At the r²SCAN level, Cr₂VS₄ in #8 shows an electron effective mass for density of states calculations of 2.4 mₑ, an effective density of states for electrons at T = 300 K of 9.5e+19 cm^-3, an energy of the next same-spin conduction band above the lowest conduction band of 0.17 eV, a hole effective mass mh* of 2.5 mₑ, a mh* (DOS) of 3.5 mₑ and a valence-band effective DOS at 300 K of 1.7e+20 cm^-3. At the r²SCAN level, Ca₂PdNbO₆ in #11 shows an electron effective mass for density of states calculations of 3.0 mₑ, an effective density of states for electrons at T = 300 K of 1.3e+20 cm^-3, an energy of the next same-spin conduction band above the lowest conduction band of 0.25 eV, a hole effective mass mh* of 2.0 mₑ, a mh* (DOS) of 3.1 mₑ and a valence-band effective DOS at 300 K of 1.4e+20 cm^-3. At the r2SCAN+rVV10 level, TlTbMgBr₆ in #163 shows an electron effective mass for density of states calculations of 1.1 mₑ, an effective density of states for electrons at T = 300 K of 2.7e+19 cm^-3, a gap to the next-higher conduction band of 0.03 eV, a hole effective mass mh* of 0.87 mₑ, a mh* (DOS) of 0.83 mₑ and a valence-band effective DOS at 300 K of 1.9e+19 cm^-3. At the r²SCAN level, HgAlIO₆ in #163 shows an electron effective mass for density of states calculations of 0.29 mₑ, an effective density of states for electrons at T = 300 K of 3.8e+18 cm^-3, a gap to the next-higher conduction band of 1.59 eV, a hole effective mass mh* of 1.1 mₑ, a mh* (DOS) of 6.0 mₑ and a valence-band effective DOS at 300 K of 3.7e+20 cm^-3. At the r2SCAN+rVV10 level, GeBrF in #11 shows an electron effective mass for density of states calculations of 0.64 mₑ, an effective density of states for electrons at T = 300 K of 1.3e+19 cm^-3, a gap to the next-higher conduction band of 0.62 eV, a hole effective mass mh* of 0.92 mₑ, a mh* (DOS) of 3.7 mₑ and a valence-band effective DOS at 300 K of 1.8e+20 cm^-3. According to r2SCAN+rVV10, C₁₀H₁₃N₂O₇Re in #2 has an electron effective mass for density of states calculations of 8.8 mₑ, an effective density of states for electrons at T = 300 K of 6.5e+20 cm^-3, a gap to the next-higher conduction band of 0.05 eV, a hole effective mass mh* of 13 mₑ, a mh* (DOS) of 11 mₑ and a valence-band effective DOS at 300 K of 8.6e+20 cm^-3. At the r2SCAN+rVV10 level, C10H18Cl2N2O4Zn in C2/c shows an electron effective mass for density of states calculations of 1.6 mₑ, an effective density of states for electrons at T = 300 K of 5.1e+19 cm^-3, a gap to the next-higher conduction band of 0.05 eV, a hole effective mass mh* of 3.2 mₑ, a mh* (DOS) of 5.7 mₑ and a valence-band effective DOS at 300 K of 3.5e+20 cm^-3. At the r2SCAN+rVV10 level, TlCaSbI₆ in #149 shows an electron effective mass for density of states calculations of 3.3 mₑ, an effective density of states for electrons at T = 300 K of 1.5e+20 cm^-3, a gap to the next-higher conduction band of 0.00 eV, a hole effective mass mh* of 1.2 mₑ, a mh* (DOS) of 1.3 mₑ and a valence-band effective DOS at 300 K of 3.8e+19 cm^-3. At the r2SCAN+rVV10 level, C₁₆H₂₈Co₂N₂O₂₂P₄ in #2 shows an electron effective mass for density of states calculations of 6.1 mₑ, an effective density of states for electrons at T = 300 K of 3.8e+20 cm^-3, an energy of the next same-spin conduction band above the lowest conduction band of 0.13 eV, a mh* (DOS) of 29 mₑ, a valence-band effective DOS at 300 K of 3.9e+21 cm^-3 and a splitting between the top valence band and the next same-spin band of 0.02 eV. According to r2SCAN+rVV10, RbSmSe₂ in #166 has an electron effective mass for density of states calculations of 1.3 mₑ, an effective density of states for electrons at T = 300 K of 3.8e+19 cm^-3, a gap to the next-higher conduction band of 2.33 eV, a hole effective mass mh* of 0.72 mₑ, a mh* (DOS) of 1.4 mₑ and a valence-band effective DOS at 300 K of 4.3e+19 cm^-3. At the r²SCAN level, anosovite-type tritantalum pentanitride shows an electron effective mass for density of states calculations of 0.81 mₑ, an effective density of states for electrons at T = 300 K of 1.8e+19 cm^-3, a gap to the next-higher conduction band of 0.43 eV, a hole effective mass mh* of 0.62 mₑ, a mh* (DOS) of 0.98 mₑ and a valence-band effective DOS at 300 K of 2.4e+19 cm^-3. According to r2SCAN+rVV10, C₁₀H₁₈Cl₄CuN₄ in #2 has an electron effective mass for density of states calculations of 8.7 mₑ, an effective density of states for electrons at T = 300 K of 6.4e+20 cm^-3, an energy of the next same-spin conduction band above the lowest conduction band of 0.02 eV, an E_CBM(opposite spin) − E_CBM of 3.38 eV, a mh* (DOS) of 16 mₑ and a valence-band effective DOS at 300 K of 1.6e+21 cm^-3. At the r²SCAN level, Ra₃In₂O₅Br₂ in #139 shows an electron effective mass for density of states calculations of 0.27 mₑ, an effective density of states for electrons at T = 300 K of 3.5e+18 cm^-3, a gap to the next-higher conduction band of 1.06 eV, a hole effective mass mh* of 0.94 mₑ, a mh* (DOS) of 2.4 mₑ and a valence-band effective DOS at 300 K of 9.3e+19 cm^-3. At the r2SCAN+U level, layered perovskite dirubidium manganese tetrafluoride shows an electron effective mass for density of states calculations of 0.50 mₑ, an effective density of states for electrons at T = 300 K of 8.8e+18 cm^-3, an energy of the next same-spin conduction band above the lowest conduction band of 1.57 eV, a hole effective mass mh* of 41 mₑ, a mh* (DOS) of 25 mₑ and a valence-band effective DOS at 300 K of 3.1e+21 cm^-3. According to r2SCAN+rVV10, Tl₂TiCl₆ in #225 has an electron effective mass for density of states calculations of 4.8 mₑ, an effective density of states for electrons at T = 300 K of 2.6e+20 cm^-3, a gap to the next-higher conduction band of 0.00 eV, a hole effective mass mh* of 0.96 mₑ, a mh* (DOS) of 2.0 mₑ and a valence-band effective DOS at 300 K of 7e+19 cm^-3. According to r2SCAN+rVV10, La₃CuSiSe₇ in #173 has an electron effective mass for density of states calculations of 1.3 mₑ, an effective density of states for electrons at T = 300 K of 3.6e+19 cm^-3, a gap to the next-higher conduction band of 0.40 eV, a hole effective mass mh* of 1.8 mₑ, a mh* (DOS) of 2.4 mₑ and a valence-band effective DOS at 300 K of 9.3e+19 cm^-3. According to r2SCAN+rVV10, Ra2NpS4 in Pbam has an electron effective mass for density of states calculations of 7.3 mₑ, an effective density of states for electrons at T = 300 K of 5e+20 cm^-3, an energy of the next same-spin conduction band above the lowest conduction band of 0.00 eV, an E_CBM(opposite spin) − E_CBM of 0.92 eV, a hole effective mass mh* of 6.9 mₑ and a mh* (DOS) of 5.5 mₑ. At the r2SCAN+rVV10 level, LiTmIn2Cl6 in P21/c shows an electron effective mass for density of states calculations of 1.1 mₑ, an effective density of states for electrons at T = 300 K of 3e+19 cm^-3, a gap to the next-higher conduction band of 0.00 eV, a hole effective mass mh* of 1.8 mₑ, a mh* (DOS) of 3.3 mₑ and a valence-band effective DOS at 300 K of 1.5e+20 cm^-3. According to r²SCAN, Rb2KReO4 in I-4 has an electron effective mass for density of states calculations of 4.5 mₑ, an effective density of states for electrons at T = 300 K of 2.4e+20 cm^-3, a gap to the next-higher conduction band of 0.14 eV, a hole effective mass mh* of 6.9 mₑ, a mh* (DOS) of 13 mₑ and a valence-band effective DOS at 300 K of 1.2e+21 cm^-3. At the r²SCAN level, weberite-type Gd₃NbO₇ in #63 shows an electron effective mass for density of states calculations of 3.8 mₑ, an effective density of states for electrons at T = 300 K of 1.9e+20 cm^-3, an energy of the next same-spin conduction band above the lowest conduction band of 0.00 eV, a hole effective mass mh* of 2.1 mₑ, a mh* (DOS) of 2.4 mₑ and a valence-band effective DOS at 300 K of 9.1e+19 cm^-3. According to r²SCAN, tristrontium magnesium disilicate in #164 has an electron effective mass for density of states calculations of 0.43 mₑ, an effective density of states for electrons at T = 300 K of 7e+18 cm^-3, a gap to the next-higher conduction band of 0.85 eV, a hole effective mass mh* of 4.0 mₑ, a mh* (DOS) of 12 mₑ and a valence-band effective DOS at 300 K of 1.1e+21 cm^-3. According to r²SCAN, Pa₂N₃F in #12 has an electron effective mass for density of states calculations of 12 mₑ, an effective density of states for electrons at T = 300 K of 1e+21 cm^-3, a gap to the next-higher conduction band of 0.01 eV, a hole effective mass mh* of 1.6 mₑ, a mh* (DOS) of 5.3 mₑ and a valence-band effective DOS at 300 K of 3e+20 cm^-3. According to r2SCAN+rVV10, Na4DyEr3Se8 in R-3m has an electron effective mass for density of states calculations of 1.2 mₑ, an effective density of states for electrons at T = 300 K of 3.3e+19 cm^-3, a gap to the next-higher conduction band of 0.00 eV, a hole effective mass mh* of 0.72 mₑ, a mh* (DOS) of 1.4 mₑ and a valence-band effective DOS at 300 K of 4.3e+19 cm^-3. At the r2SCAN+rVV10 level, KCaP in #129 shows an electron effective mass for density of states calculations of 0.34 mₑ, an effective density of states for electrons at T = 300 K of 4.9e+18 cm^-3, a gap to the next-higher conduction band of 0.76 eV, a hole effective mass mh* of 3.2 mₑ, a mh* (DOS) of 5.4 mₑ and a valence-band effective DOS at 300 K of 3.2e+20 cm^-3.